DFT results

SnGeSiN4 in P21/m, (001) biaxial strain, ε = -1% | DFT (LDA) | E(ε) − E(0): 2.483 meV per atom | avg. in-plane stress (+ = tension): -2.966 GPa
ScAl2F9 in P4/mmm | DFT (PBEsol) | me*: 1.26 mₑ
Ge2BiGa3S8 in C222 | DFT (PBE) | volume per atom: 20.7 Å3/atom
Ni3Ag3Sn2 in Pmm2 | DFT (PBEsol) | ρ: 10.02 g/cm³ | mean nearest-neighbor separation: 2.661 angstrom | lattice parameter a: 4.412 angstrom | b-axis lattice constant: 5.613 angstrom | cell parameter along the c axis: 4.933 angstrom | average of the 12 shortest interatomic distances from the Ag site: 2.807 angstrom
Hf3NbC2N2 in Cm, -3% uniaxial strain along [001] | DFT (PBE) | distance from Nb to its farthest first-shell neighbor: 2.333 angstrom | mean ε_trans: 0.755 %
Au4HfS4 in I-42m | DFT (PBEsol) | formation energy from the elements: -0.26 eV atom⁻¹
Ag2CoSnO4 in C2/m, in the ferromagnetic phase | DFT (r2SCAN) | magnetization M: 0.38 Bohr magnetons per atom
Ba3Fe2O5S in P4/mmm | MACE-MPA-0 (machine-learned potential) | Voigt–Reuss–Hill shear modulus: 30.38 GPa | Young's modulus E in the Hill approximation: 80.56 GPa | elastic stiffness constant C11: 138.2 GPa | elastic stiffness constant C12: 77.30 GPa | elastic stiffness constant C13: 40.53 GPa | elastic stiffness constant C33: 114.8 GPa
PtCu4Al2 in R3m, -1.6% [0001] uniaxial strain | DFT (PBE) | D(E) averaged from about 0.2 eV below to about 0.2 eV above EF: 0.327 states/eV per atom | E(ε) − E(0): 2.088 meV per atom | axial stress under uniaxial loading (tensile positive): -3.361 GPa
Cd5MgS5Se in P3m1, at 0.5 GPa | HSE06@PBE | calculated band gap Eg: 1.79 eV
CdZnO2 in P3m1, -3% [0001] uniaxial strain | hybrid DFT (HSE06) | calculated direct band gap: 1.272 eV
InGaZnO4 in R3m | DFT (PBEsol) | lowest Γ-point phonon frequency excluding acoustic modes (imaginary reported as negative): 86.46 1/cm